Computed values

Task: estimate the rev-vdW-DF2 result for an ordered monolayer of the carboxylic acid C12H24O3 (R-COOH → RCOO* + ½ H2, R = 11-hydroxyundecyl) on clean RuAl(110) (areal density 5.32 nm⁻², 2-molecule supercell) (remark: not checked against measurements; r2SCAN+rVV10's magnetism here may be an artefact).
Answer: SAM formation energy per molecule vs the unfunctionalized surface and gas-phase precursor (negative if exothermic) -2.46 eV, monolayer formation energy per unit area from the uncoated surface and the gas (negative if favourable) -13.1 eV/nm² and bare-substrate work function 4.94 eV

Task: estimate the r2SCAN+rVV10 on rev-vdW-DF2 geometries result for an ordered monolayer of the phosphonic acid C10H6F17O3P (R-PO(OH)2 → RPO3H* + ½ H2, R = 1H,1H,2H,2H-perfluorodecyl) on clean Ti(0001) single-crystal surface (areal density 3.37 nm⁻², 1-molecule supercell) (remark: not checked against measurements; r2SCAN+rVV10's magnetism here may be an artefact; a packing with broken molecules is lower, so the layer may not last; without spin, though the layer may be magnetic).
Answer: SAM formation energy per molecule vs the unfunctionalized surface and gas-phase precursor (negative if exothermic) -5.24 eV

Q: What does optB88-vdW on rev-vdW-DF2 geometries give for an ordered monolayer of the sulfonic acid C10H5F17O3S (R-SO3H → RSO3* + H*, R = 1H,1H,2H,2H-perfluorodecyl, H* on a surface anion) on clean monoclinic ZrO₂(001) (areal density 2.48 nm⁻², 2-molecule supercell) (remark: not checked against measurements; the surface may rebuild to a lower form; includes a rearrangement of the surface)?
A: The SAM formation energy per molecule vs the unfunctionalized surface and gas-phase precursor (negative if exothermic) is -3.99 eV.

Q: What does r2SCAN+rVV10 on rev-vdW-DF2 geometries give for an ordered monolayer of the thiol C18H38S (R-SH → RS* + H*, R = octadecyl, H* on a surface anion) on clean MgO(100) (areal density 3.25 nm⁻², 2-molecule supercell) (remark: not checked against measurements; protons moved, so the layer isn't quite the equation's product)?
A: The SAM formation energy per molecule vs the unfunctionalized surface and gas-phase precursor (negative if exothermic) is -2.12 eV.

Q: What does optB88-vdW on rev-vdW-DF2 geometries give for an ordered monolayer of the amine C4H11N (R-NH2 → RNH2*, R = butyl) on clean RuO₂(110) (areal density 5.1 nm⁻², 2-molecule supercell) (remark: not checked against measurements; r2SCAN+rVV10's magnetism here may be an artefact; without spin, though the layer may be magnetic)?
A: The SAM formation energy per molecule vs the unfunctionalized surface and gas-phase precursor (negative if exothermic) is -1.86 eV.

Q: What does BEEF-vdW on rev-vdW-DF2 geometries give for an ordered monolayer of the sulfonic acid C4H10O3S (R-SO3H → RSO3* + ½ H2, R = butyl) on clean Pt(111) single-crystal surface (areal density 4.28 nm⁻², 2-molecule supercell) (remark: not checked against measurements; includes a rearrangement of the surface)?
A: The SAM formation energy per molecule vs the unfunctionalized surface and gas-phase precursor (negative if exothermic) is -0.27 eV.

Q: What does r2SCAN+rVV10 on rev-vdW-DF2 geometries give for an ordered monolayer of the phosphonic acid C8H19O3P (R-PO(OH)2 → RPO3H* + ½ H2, R = octyl) on clean TiC(100) (areal density 3.06 nm⁻², 2-molecule supercell) (remark: not checked against measurements)?
A: The SAM formation energy per molecule vs the unfunctionalized surface and gas-phase precursor (negative if exothermic) is -2.37 eV and the bare-substrate work function is 4.55 eV.

Task: estimate the BEEF-vdW on rev-vdW-DF2 geometries result for an ordered monolayer of the phosphonic acid C12H24F3O3P (R-PO(OH)2 → RPO3H* + ½ H2, R = 12,12,12-trifluorododecyl) on clean NiAl(110) (areal density 3.46 nm⁻², 2-molecule supercell) (remark: not checked against measurements).
Answer: SAM formation energy per molecule vs the unfunctionalized surface and gas-phase precursor (negative if exothermic) -2.93 eV and bare-substrate work function 4.91 eV

Task: estimate the BEEF-vdW on rev-vdW-DF2 geometries result for an ordered monolayer of the thiol C6HF5S (R-SH → RS* + ½ H2, R = pentafluorophenyl) on clean Ni(111) single-crystal surface (areal density 3.85 nm⁻², 2-molecule supercell) (remark: not checked against measurements).
Answer: SAM formation energy per molecule vs the unfunctionalized surface and gas-phase precursor (negative if exothermic) -1.47 eV and bare-substrate work function 5.28 eV

Task: estimate the r2SCAN+rVV10 on rev-vdW-DF2 geometries result for an ordered monolayer of the phosphonic acid C6H7O3P (R-PO(OH)2 → RPO3* + H2, R = phenyl) on clean Al(111) single-crystal surface (areal density 4.15 nm⁻², 2-molecule supercell) (remark: not checked against measurements; a thicker slab binds a little more weakly).
Answer: SAM formation energy per molecule vs the unfunctionalized surface and gas-phase precursor (negative if exothermic) -3.68 eV

Task: estimate the r2SCAN+rVV10 on rev-vdW-DF2 geometries result for an ordered monolayer of the amine C8H19N (R-NH2 → RNH2*, R = octyl) on bare GaN(10-10) (4.06 molecules per nm², 2 per cell) (remark: not checked against measurements; protons moved, so the layer isn't quite the equation's product).
Answer: SAM formation energy per molecule vs the unfunctionalized surface and gas-phase precursor (negative if exothermic) -2.66 eV

Q: What does r2SCAN+rVV10 on rev-vdW-DF2 geometries give for an ordered monolayer of the amine C10H6F17N (R-NH2 → RNH2*, R = 1H,1H,2H,2H-perfluorodecyl) on clean Cu(110) single-crystal surface (areal density 2.79 nm⁻², 1-molecule supercell) (remark: not checked against measurements; a thicker slab binds a little more weakly)?
A: The SAM formation energy per molecule vs the unfunctionalized surface and gas-phase precursor (negative if exothermic) is -1.93 eV.